Simulation summary

NbMo15 in Pm-3m by hybrid DFT (HSE06) => ν_VRH 0.289, longitudinal wave velocity of the polycrystalline aggregate 6.771 km/s, polycrystalline shear wave velocity 3.688 km/s, elastic-constant Debye temperature TD 491.1 K
Na3ScCl6 in R3, in the Na3LuCl6 lattice by SCAN (remark: doubtful) => mh* (harmonic average over directions) 5.860 m_0